Within AM05, YRu<sub>4</sub>Si<sub>6</sub> [I-42m] (uniaxial strain ∥ [110]: -4.5%) is found to have a density of states within about 0.4 eV of the Fermi energy of 0.363 states/eV per atom. BaSnAs [P2<sub>1</sub>/m] was studied in PET-MAD-S 1.6 (machine-learned potential), where its bulk modulus B<sub>0</sub> equals 35 GPa. UCdO4 [R-3m] (+4.5% biaxial strain in the (0001) plane, other dimensions held) was studied in mBEEF, where its computed electronic band gap equals 2.03 eV. Ag2SiSe3 [Cmc21] was studied in SevenNet-0 (machine-learned potential) (remark: without LO-TO splitting), where its highest Γ-point phonon frequency equals 445 cm^-1. TlCu<sub>3</sub>Se<sub>2</sub> [C2/m] ((001)-plane biaxial strain: +1.5%) was studied in DFT (PBEsol), where its volume per atom equals 19.0 Å³/atom. Sc<sub>4</sub>InSnC<sub>2</sub> [P-6m2] was studied in GAM, where its density of states within about 0.2 eV of the Fermi energy equals 0.497 states/eV per atom. krypton [Fm-3m] was studied in HSE06+D3, where its volume per atom equals 54.6 Å³/atom. Sr4AuZn3 [Pmm2] (-2% biaxial strain in the (001) plane) was studied in DFT (PBEsol), where its density of states within about 0.2 eV of the Fermi energy equals 0.743 states/eV per atom and its ⟨σ<sub>∥</sub>⟩ (tension positive) equals -0.848 GPa. Ti<sub>2</sub>Si<sub>2</sub>O<sub>7</sub> [C2/m] was studied in PBEsol+SOC, where its net magnetization equals 0.18 μB per atom. Within DFT (r2SCAN), V<sub>3</sub>B<sub>4</sub> [Immm] (P = 2 GPa) is found to have a computed electronic band gap of 0.00 eV. Within hybrid DFT (HSE06), GaAlBAs<sub>2</sub>P [P1] (P1 configuration, 56% heteroatomic pairs) is found to have a computed electronic band gap of 1.30 eV. HfFe<sub>4</sub>Co [F-43m] was studied in DFT (r2SCAN), where its second-order elastic constant C<sub>44</sub> equals 56.05 GPa, its highest spin moment of any atom equals 2.572 μ_B, its VRH Poisson's ratio equals 0.358, its longitudinal wave speed c<sub>L</sub> in a polycrystal equals 4.973 km/s, its transverse acoustic velocity v<sub>T</sub> in polycrystalline form equals 2.337 km/s and its Debye temperature from elastic constants equals 331.8 K.